We ran PBE+D3(BJ) on hexagonal MoReS<sub>2</sub>Se<sub>2</sub> in #187 (uniaxially strained by +1.5% along [11-20]) and found that its volume is 18.1 Å³/atom. When hexagonal RhSn in #194 is calculated with DFT-r2SCAN, the energy of formation is -0.48 eV/atom. We ran MACE-MPA-0 (machine-learned potential) on tetragonal Co<sub>4</sub>Fe<sub>5</sub>Pd in #123 and found that its lowest optical phonon at the zone centre (negative if imaginary) is 76.10 cm⁻¹. When monoclinic C<sub>5</sub>GeSi<sub>5</sub>Sn in #8 (-2% (001) biaxial strain) is calculated with DFT-r2SCAN, the longest distance from Si to its first shell of neighbours is 1.943 Å and the strain normal to the (001) plane is 0.938 %.